shorted metal-ferroelectric-metal structure of Pca2_1 HfO₂(111) with Ru(0001) as top and bottom electrodes, 6 cation planes thick, hcp Ru strained to fit the film, abrupt single-domain model, polarization counted from cubic fluorite, with 1/2 H added for each outermost cation at its top interface, polarized away from the top interface / PBEsol on r2SCAN+rVV10 geometries (remark: not checked against measurements) / out-of-plane electric field in the film (negative if it opposes the polarization): 0.6 MV/cm
a shorted capacitor of polar (Pca21) Hf0.5Zr0.5O2 (001) between Mo(110) electrodes, 8 cation planes thick, ordered alloy, bcc Mo strained to fit the film, single domain, polarization counted from cubic fluorite, with Si in place of all the outermost cations at its top interface, polarized away from the top interface / PBEsol on r2SCAN+rVV10 geometries (remark: not checked against measurements) / out-of-plane electric field in the film (negative if it opposes the polarization): -1.5 MV/cm
MFM capacitor at V = 0 (film: Pca21 Hf₀.₅Zr₀.₅O₂ (001), both electrodes: TiN (111) with Ti termination), 8 cation planes thick, ordered alloy, rock-salt TiN strained to fit the film, abrupt single-domain model, polarization counted from cubic fluorite, with 1/2 O added and 1/2 H added for each outermost cation at its top interface, polarized away from the top interface / r2SCAN+rVV10 (remark: not checked against measurements; the film became distorted at an interface) / out-of-plane electric field in the film (negative if it opposes the polarization): -2.4 MV/cm
a shorted capacitor of polar (Pca21) Hf0.5Zr0.5O2 (001) between W(110) electrodes, 8 cation planes thick, ordered alloy, at -2% biaxial strain, bcc W strained to fit the film, abrupt single-domain model, polarization counted from cubic fluorite / RPBE on r2SCAN+rVV10 geometries (remark: not checked against measurements) / out-of-plane electric field in the film (negative if it opposes the polarization): 2.1 MV/cm
shorted MIM capacitor with a monoclinic (P21/c) Hf₀.₅Zr₀.₅O₂(001) dielectric and Rh(110) electrodes, 8 cation planes thick, ordered alloy, clamped to the polar phase's lattice, twofold axis a along the polar phase's long axis, fcc Rh strained to fit the film, abrupt single-domain model / r2SCAN+rVV10 (remark: not checked against measurements) / out-of-plane electric field in the film (magnitude): 0.2 MV/cm
a shorted capacitor of polar (Pca21) Hf0.5Zr0.5O2 (001) between Pt(111) electrodes, 8 cation planes thick, ordered alloy, fcc Pt strained to fit the film, abrupt single-domain model, polarization counted from cubic fluorite / self-consistent HSE06 on r2SCAN+rVV10 geometries (remark: not checked against measurements; the electrode is strained by up to 5.7%; an electrode reconstructed; a hybrid is unreliable in the metal) / out-of-plane electric field in the film (negative if it opposes the polarization): 2.2 MV/cm
MFM capacitor at V = 0 (film: Pca21 Hf₀.₅Zr₀.₅O₂ (001), both electrodes: RuO₂ (100) with O termination), 8 cation planes thick, ordered alloy, rutile RuO2 strained to fit the film, abrupt single-domain model, polarization counted from cubic fluorite, with 1/2 H added for each outermost cation at its top interface, polarized away from the top interface / PBEsol on r2SCAN+rVV10 geometries (remark: not checked against measurements; sensitive to spin) / out-of-plane electric field in the film (negative if it opposes the polarization): -5.6 MV/cm